## CoSi2 (Fm-3m), cleavage through a sheet of Cr on Co sites in the (111) plane, fluorite-type structure, 2.05 Cr per nm² or 1 per 4 primitive cells of the plane, neutral cell, cut between atomic planes 1.53 Å apart, with Si outermost on both sides
r²SCAN results
decohesion energy without relaxation at a separation of 0.25 Å beyond the equilibrium interplanar spacing: 0.396 J/m2
decohesion energy without relaxation at a separation of 0.45 Å beyond the equilibrium interplanar spacing: 0.972 J/m2
decohesion energy without relaxation at a separation of 0.65 Å beyond the equilibrium interplanar spacing: 1.540 J/m2
decohesion energy without relaxation at a separation of 0.9 Å beyond the equilibrium interplanar spacing: 2.135 J/m2
decohesion energy without relaxation at a separation of 1.4 Å beyond the equilibrium interplanar spacing: 2.857 J/m2
decohesion energy without relaxation at a separation of 2.2 Å beyond the equilibrium interplanar spacing: 3.177 J/m2

## tantalum(III) nitride (TaN) (#187), cleavage fracture on a (10-10) plane decorated with Mo_Ta substitutional defects, WC-type structure, 2.95 Mo per nm² or 1 per 4 primitive cells of the plane, neutral cell, cut between atomic planes 1.70 Å apart, with N outermost on one side and Ta on the other
r²SCAN results
remark: r2SCAN probably overstates the clean faces' magnetism
decohesion energy without relaxation at a separation of 0.25 Å beyond the equilibrium interplanar spacing: 0.685 J/m2
decohesion energy without relaxation at a separation of 0.45 Å beyond the equilibrium interplanar spacing: 1.764 J/m2
decohesion energy without relaxation at a separation of 0.65 Å beyond the equilibrium interplanar spacing: 2.902 J/m2
decohesion energy without relaxation at a separation of 0.9 Å beyond the equilibrium interplanar spacing: 4.111 J/m2
decohesion energy without relaxation at a separation of 1.4 Å beyond the equilibrium interplanar spacing: 5.573 J/m2
decohesion energy without relaxation at a separation of 2.2 Å beyond the equilibrium interplanar spacing: 6.000 J/m2

## gallium sesquioxide (Ga2O3) (#12), (100) cleavage through a layer of interstitial H, β-gallia-type structure, axes b < c < a, β = 104°, 11.29 H per nm² or 2 per primitive cell of the plane, neutral cell, cut between atomic planes 1.83 Å apart, with O outermost on both sides
r²SCAN results
remark: the guests' form in the crystal is probably only metastable
decohesion energy without relaxation at a separation of 2.2 Å beyond the equilibrium interplanar spacing: 1.100 J/m2
unrelaxed cleavage energy at full separation: 1.165 J/m2

## aluminium nitride (AlN) (#186), cleavage fracture on a (10-10) plane decorated with Te_N substitutional defects, wurtzite structure, 1.62 Te per nm² or 1 per 4 primitive cells of the plane, neutral cell, cut between atomic planes 1.79 Å apart, with Al and N outermost on both sides
r²SCAN results
decohesion energy without relaxation at a separation of 0.25 Å beyond the equilibrium interplanar spacing: 0.504 J/m2
decohesion energy without relaxation at a separation of 0.45 Å beyond the equilibrium interplanar spacing: 1.233 J/m2
decohesion energy without relaxation at a separation of 0.65 Å beyond the equilibrium interplanar spacing: 1.972 J/m2
decohesion energy without relaxation at a separation of 0.9 Å beyond the equilibrium interplanar spacing: 2.767 J/m2
decohesion energy without relaxation at a separation of 1.4 Å beyond the equilibrium interplanar spacing: 3.797 J/m2
decohesion energy without relaxation at a separation of 2.2 Å beyond the equilibrium interplanar spacing: 4.426 J/m2

## moly disilicide (MoSi2) (#139), cleavage fracture on a (001) plane decorated with Cu_Mo substitutional defects, C11b structure, 2.44 Cu per nm² or 1 per 4 primitive cells of the plane, neutral cell, cut between atomic planes 1.33 Å apart, with Si outermost on both sides
r²SCAN results
decohesion energy without relaxation at a separation of 2.2 Å beyond the equilibrium interplanar spacing: 3.905 J/m2
unrelaxed cleavage energy at full separation: 4.223 J/m2

## molybdenum (Mo) (#229), (100) cleavage through a layer of interstitial B, 2.52 B per nm² or 1 per 4 primitive cells of the plane, neutral cell, cut between atomic planes 1.58 Å apart
r²SCAN results
remark: r2SCAN probably overstates the clean faces' magnetism
decohesion energy without relaxation at a separation of 2.2 Å beyond the equilibrium interplanar spacing: 5.889 J/m2
unrelaxed cleavage energy at full separation: 6.888 J/m2

## lead monoselenide (PbSe) (#225), (111) cleavage, cut between atomic planes 1.78 Å apart, with Se outermost on one side and Pb on the other
r²SCAN results
remark: may depend on the slab's thickness
unrelaxed cleavage energy at full separation: 2.653 J/m2